- free-standing (001) slab of polar orthorhombic (Pca21) HfO$_{2}$ with 6 cation layers, polar c axis, 1×2 supercell, 2 OH⁻ adsorbed on the positive surface and as many H⁺ on the negative, 1 Ba substituting for Hf and 1 O vacancy, all per 52 Å² cell, dopants in the central layers: r2SCAN+rVV10 (remark: not checked against measurements; the doped film is only metastable; includes a lasting rearrangement of the host) avg. effective CN of Ba 8.7, average nearest-neighbor bond length of Ba 2.689 Å, mean QTAIM charge of Ba 1.54 e, minimum Ba–oxygen vacancy separation 1.63 Å, average bond vector change in regions remote from the dopants 0.16 Å